First-principles data

Formula	Symmetry	Theory	Distance between the nearest niobium and manganese atoms [Å]	Distance between the nearest niobium and gallium atoms [Å]
Nb6MnGa2	P-62m	r²SCAN	2.49	2.74